[HISS] trigonal Ag3AuSn2 in No. 164: density of states within about 0.2 eV of the Fermi level = 0.266 states/eV per atom
[MS-B86bl] orthorhombic Ni5Al in No. 65, -3% uniaxial strain along [001]: density of states within about 0.2 eV of the Fermi level = 0.728 states/eV per atom, spin polarisation near the Fermi level = -45.03 %, largest spin moment on one atom = 0.474 μB
[HSE06] trigonal PtNiCuAl3 in No. 156, +2.4% uniaxial strain along [1-100]: density of states within about 0.2 eV of the Fermi level = 0.193 states/eV per atom, uniaxial stress, positive in tension = 3.463 GPa
[r2SCAN+SOC] monoclinic AgAuSe2 in No. 12: density of states within about 0.2 eV of the Fermi level = 0.120 states/eV per atom
[HSE12s] tetragonal ZrNi2Si2 in No. 139, -1.5% biaxial strain in the (110) plane: density of states within about 0.2 eV of the Fermi level = 0.329 states/eV per atom, energy relative to the unstrained cell = 6.244 meV/atom, mean in-plane stress, positive in tension = -5.074 GPa
[r2SCAN] InGaAsSb in P21/m, on the lattice of InGaPSb: density of states within about 0.2 eV of the Fermi level = 0.336 states/eV per atom
[BLYP] RuNiCuAl3 in Amm2: density of states within about 0.2 eV of the Fermi level = 0.522 states/eV per atom
[PBEsol] rhombohedral La2RhSe in No. 166: density of states within about 0.2 eV of the Fermi level = 0.569 states/eV per atom, mean Fermi velocity = 4.381 10⁵ m/s, shear modulus (Hill average) = 30.21 GPa, Young's modulus (Hill average) = 79.67 GPa, elastic constant C11 = 112.3 GPa, elastic constant C12 = 46.60 GPa
[PBEsol] Y2C electride in No. 166, +1.5% shear strain between [11-20] and [1-100]: density of states within about 0.2 eV of the Fermi level = 0.928 states/eV per atom, mean Fermi velocity = 2.294 10⁵ m/s, energy relative to the unstrained cell = 0.684 meV/atom, shear stress = 0.685 GPa
[r2SCAN] tetragonal SrPdRhGe2 in No. 119: density of states within about 0.2 eV of the Fermi level = 0.632 states/eV per atom, Drude plasma energy (mean over directions) = 4.333 eV, Drude plasma energy (in the basal plane) = 4.454 eV, Drude plasma energy (along c) = 4.080 eV, resistivity times mean free path, ρλ (mean over directions) = 13.66 10⁻¹⁶ Ω m², resistivity times mean free path, ρλ (in the basal plane) = 11.67 10⁻¹⁶ Ω m²
[HSE06] cubic ScReNi4 in No. 216: density of states within about 0.2 eV of the Fermi level = 0.563 states/eV per atom, spin polarisation near the Fermi level = -57.84 %, largest spin moment on one atom = 1.850 μB
[r2SCAN+SOC] TaNbSSe3 in P3m1: density of states within about 0.2 eV of the Fermi level = 0.797 states/eV per atom